* Ta$_3$C$_2$N (space group R32): LDA (VWN) (remark: doubtful: it includes the strain energy of another functional's geometry) enthalpy of mixing ΔH$_{mix}$ from the P$\bar{6}$m2 end members TaN and TaC -26.03 meV per atom